DFT results

With r2SCAN, we obtain for CaHMnN (P2<sub>1</sub>/m) a maximum phonon frequency ω<sub>max</sub> at the Gamma point (no NAC) of 1201 cm⁻¹.
Calculations on CaCu<sub>6</sub>O<sub>8</sub> (Fm-3m) with Meep, on r2SCAN yield a WGP ER (λ = 248 nm) of 11.2 dB and a wire-grid transmittance T at λ = 248 nm of 58 %.